DFT results

Task: estimate the LAK on r2SCAN geometries result for a Zn atom (neighbours O at 1.94 and 1.97 Å; H at 1.64 Å; nearest metal Zn at 2.45 Å; 1.45 Å from the defect) at an O vacancy holding one H (charge 0; as H on metal; the missing O was bonded to 1 In and 2 Zn; nearest metals Zn at 1.5 Å, Zn at 2.2 Å, In at 2.3 Å, Ga at 3.0 Å and Zn at 3.4 Å) in InGaZnO4 (amorphous, low density, 5.53 g/cm³) (remark: not checked against measurements; a learned potential made the glass; it may ionize in a larger cell; the isotropic part lacks core polarization; this form is never the stable one in HSE06).
Answer: zinc-67 isotropic hyperfine constant 150 MHz, principal ⁶⁷Zn HFCC (smallest in magnitude) 137 MHz, intermediate-magnitude ⁶⁷Zn A-tensor principal component 141 MHz and largest-magnitude principal value of the ⁶⁷Zn hyperfine tensor 173 MHz

Task: estimate the LAK on r2SCAN geometries result for a Zn atom (neighbours O at 1.96, 2.01 and 2.02 Å; H at 1.61 Å; nearest metal Zn at 2.78 Å; 1.61 Å from the defect) at an O vacancy holding one H (charge 0; as H on metal; the missing O was bonded to 1 In and 2 Zn; nearest metals Zn at 1.8 Å, Zn at 1.9 Å, In at 2.7 Å, Zn at 3.2 Å and Zn at 3.7 Å) in indium zinc oxide (amorphous, 1 In per 1 Zn) (remark: not checked against measurements; a learned potential made the glass; the isotropic part lacks core polarization; this form is never the stable one in HSE06).
Answer: zinc-67 isotropic hyperfine constant 13.0 MHz, principal ⁶⁷Zn HFCC (smallest in magnitude) 12.0 MHz, intermediate-magnitude ⁶⁷Zn A-tensor principal component 12.5 MHz and largest-magnitude principal value of the ⁶⁷Zn hyperfine tensor 14.4 MHz

Q: What does r2SCAN meta-GGA give for a Zn atom (neighbours O at 1.93, 1.99, 2.00, 2.18 and 2.33 Å; nearest metal Ga at 2.97 Å; 5.13 Å from the defect) at an O vacancy (charge +1; the missing O was bonded to 3 Ga; nearest metals Ga at 1.9 Å, Ga at 2.1 Å, Ga at 2.9 Å, Ga at 3.0 Å and Zn at 3.5 Å) in gallium zinc oxide (amorphous, 5 Ga per 1 Zn) (remark: not checked against measurements; a learned potential made the glass; the isotropic part lacks core polarization; this form is never the stable one in HSE06)?
A: The zinc-67 isotropic hyperfine constant is 13.4 MHz, the principal ⁶⁷Zn HFCC (smallest in magnitude) is 12.6 MHz, the intermediate-magnitude ⁶⁷Zn A-tensor principal component is 12.8 MHz and the largest-magnitude principal value of the ⁶⁷Zn hyperfine tensor is 14.7 MHz.

Q: What does LAK on r2SCAN geometries give for a Zn atom (neighbours O at 1.89, 1.94, 1.97 and 2.22 Å; nearest metal Zn at 2.92 Å; 6.52 Å from the defect) at an O vacancy holding one H (charge 0; as H on metal; the missing O was bonded to 2 Ga and 1 Zn; nearest metals Ga at 1.7 Å, Zn at 2.0 Å, Ga at 2.9 Å, Zn at 3.0 Å and Zn at 3.3 Å) in gallium zinc oxide (amorphous, 1 Ga per 5 Zn) (remark: not checked against measurements; a learned potential made the glass; it may ionize in a larger cell; the isotropic part lacks core polarization; this form is never the stable one in HSE06)?
A: The zinc-67 isotropic hyperfine constant is 15.4 MHz, the principal ⁶⁷Zn HFCC (smallest in magnitude) is 14.7 MHz, the intermediate-magnitude ⁶⁷Zn A-tensor principal component is 15.2 MHz and the largest-magnitude principal value of the ⁶⁷Zn hyperfine tensor is 16.3 MHz.

Task: estimate the LAK on r2SCAN geometries result for a Zn atom (neighbours O at 2.01, 2.05 and 2.13 Å; H at 1.64 Å; nearest metal Zn at 2.79 Å; 1.64 Å from the defect) at an O vacancy with one H 2.3 Å away (charge 0; as H on metal; the missing O was bonded to 1 In and 3 Zn; the metals nearest to the vacant site are Zn at 1.7 Å, Zn at 1.8 Å, Zn at 1.8 Å, In at 2.3 Å and Ga at 3.6 Å) in amorphous In-Ga-Zn-O (In:Ga:Zn = 1:1:4) (remark: not checked against measurements; a learned potential made the glass; it may ionize in a larger cell; the isotropic part lacks core polarization; this form is never the stable one in HSE06).
Answer: zinc-67 isotropic hyperfine constant -29.6 MHz, principal ⁶⁷Zn HFCC (smallest in magnitude) -23.4 MHz, intermediate-magnitude ⁶⁷Zn A-tensor principal component -30.6 MHz and largest-magnitude principal value of the ⁶⁷Zn hyperfine tensor -34.9 MHz

Task: estimate the LAK on r2SCAN geometries result for a Zn atom (neighbours O at 1.87, 1.99, 2.02 and 2.03 Å; nearest metal Zn at 2.95 Å; 4.84 Å from the defect) at an O vacancy with one H 3.1 Å away (charge 0; as H on metal; the missing O was bonded to 2 Ga and 1 Zn; the metals nearest to the vacant site are In at 1.9 Å, Zn at 2.2 Å, Ga at 2.7 Å, In at 3.0 Å and Ga at 3.1 Å) in amorphous In-Ga-Zn-O (In:Ga:Zn = 1:1:2) (remark: not checked against measurements; a learned potential made the glass; it may ionize in a larger cell; the isotropic part lacks core polarization; this form is never the stable one in HSE06).
Answer: zinc-67 isotropic hyperfine constant 15.6 MHz, principal ⁶⁷Zn HFCC (smallest in magnitude) 14.3 MHz, intermediate-magnitude ⁶⁷Zn A-tensor principal component 14.8 MHz and largest-magnitude principal value of the ⁶⁷Zn hyperfine tensor 17.6 MHz

Task: estimate the LAK on r2SCAN geometries result for a Zn atom (neighbours O at 1.95, 1.97, 2.03 and 2.07 Å; nearest metal Zn at 2.93 Å; 5.41 Å from the defect) at an O vacancy holding one H (charge 0; as H on metal; the missing O was bonded to 1 In and 2 Ga; nearest metals Ga at 1.7 Å, In at 2.2 Å, Ga at 2.9 Å, Ga at 3.2 Å and Ga at 3.6 Å) in amorphous In-Ga-Zn-O (In:Ga:Zn = 1:4:1) (remark: not checked against measurements; a learned potential made the glass; it may ionize in a larger cell; the isotropic part lacks core polarization; this form is never the stable one in HSE06).
Answer: zinc-67 isotropic hyperfine constant 23.4 MHz, principal ⁶⁷Zn HFCC (smallest in magnitude) 20.7 MHz, intermediate-magnitude ⁶⁷Zn A-tensor principal component 22.0 MHz and largest-magnitude principal value of the ⁶⁷Zn hyperfine tensor 27.5 MHz

Q: What does HSE06 on r2SCAN geometries give for a Zn atom (neighbours O at 1.98, 2.09 and 2.10 Å; H at 1.75 Å; nearest metal Ga at 2.74 Å; 1.68 Å from the defect) at an O vacancy holding one H (charge 0; as H on metal; the missing O was bonded to 2 Ga and 1 Zn; nearest metals Zn at 1.7 Å, Ga at 2.1 Å, Ga at 2.1 Å, Ga at 3.4 Å and Zn at 3.4 Å) in gallium zinc oxide (amorphous, 1 Ga per 2 Zn) (remark: not checked against measurements; a learned potential made the glass; it may ionize in a larger cell; the isotropic part lacks core polarization; this form is never the stable one in HSE06)?
A: The zinc-67 isotropic hyperfine constant is 47.8 MHz, the principal ⁶⁷Zn HFCC (smallest in magnitude) is 42.4 MHz, the intermediate-magnitude ⁶⁷Zn A-tensor principal component is 44.5 MHz and the largest-magnitude principal value of the ⁶⁷Zn hyperfine tensor is 56.6 MHz.